- SrBe2N2 (space group I4/mcm): hybrid DFT (HSE06) computed bandgap energy 3.05 eV
- BaFe2C2 (space group I4/mmm), biaxially strained by +1.5% in the (001) plane: hybrid DFT (HSE06) computed bandgap energy 0.00 eV